Computed values

We ran LAK on r²SCAN geometries on a Ga atom (bonded to 4 O at 1.81 to 1.89 Å) in amorphous phase of InGaZnO$_4$ (3 K/ps quench) (pristine, quenched model 2) (remark: such values missed their lab check; a learned potential made the glass) and found that its ⁷¹Ga NMR quadrupolar coupling parameter C_Q is 8.8 MHz.